Simulation summary

crystal; symmetry; method; direct absorption onset at α = 1 μm⁻¹ [eV]; calculated onset–gap separation (E_onset − E_gap) [eV]; direct absorption onset at α = 10 μm⁻¹ [eV]; linear absorption coefficient (direct transitions, 589 nm) [per μm]; ideal solar conversion efficiency of a 0.5 micron thick PV cell without phonon-assisted absorption [%]
monoclinic Pb(SeO3)2; P2_1/c; r2SCAN shifted to the HSE06 gap; 3.13; 0.44; 3.45; 0.00; 2.9
orthorhombic GeS2; -; r2SCAN+rVV10 shifted to the HSE06 gap; 3.62; 0.09; 3.98; 0.00; 0.8